{"compound": "In2AlAs3", "space_group": "C2221", "method": "HISS", "theoretical energy band gap [eV]": 1.55}
{"compound": "triclinic cadmium pyrophosphate (Cd2P2O7)", "space_group": "P-1, triclinic", "system": "neutral oxygen vacancy (site 1 of 7), supercell size: 44 atoms, reference: pure elements", "method": "HSE", "remark": "doubtful: it includes the strain energy of another functional's geometry", "formation enthalpy [eV]": 4.12}
{"compound": "tetragonal PtMo2Nb", "space_group": "P42/mmc, tetragonal", "system": "neutral molybdenum antisite on the platinum site, supercell size: 32 atoms, reference: pure elements", "method": "HSE", "remark": "doubtful: it includes the strain energy of another functional's geometry", "formation enthalpy [eV]": 0.69}
{"compound": "hexagonal Ti4C2SSe(11-20) surface", "space_group": "P-6m2, hexagonal", "system": "slab thickness = 8.0 Å", "method": "r²SCAN", "mean NN distance [Å]": 2.181, "film thickness t from the outermost nuclear positions [Å]": 7.720, "shortest interatomic distance d_min [Å]": 2.047}
{"compound": "tetragonal AlNaSe2(100) surface", "space_group": "I4/mcm, tetragonal", "system": "slab thickness = 3.8 Å", "method": "GW (G₀W₀@r²SCAN)", "theoretical smallest direct gap [eV]": 5.650}
{"compound": "triclinic NbSeSI2", "space_group": "P-1, triclinic", "method": "r²SCAN+rVV10", "theoretical energy band gap [eV]": 1.54}
{"compound": "monoclinic CdAg2SiS2Se2", "space_group": "C2, monoclinic", "system": "zinc-on-silver substitution, site fraction 1/8", "method": "GGA-PBEsol", "energy of substitution [eV]": 0.11}
{"compound": "monoclinic InCuAu3(110) surface", "space_group": "P21/c, monoclinic", "system": "slab thickness = 8.7 Å", "method": "HSE", "DOS near E_F (about ±0.2 eV) [states/eV per atom]": 0.259}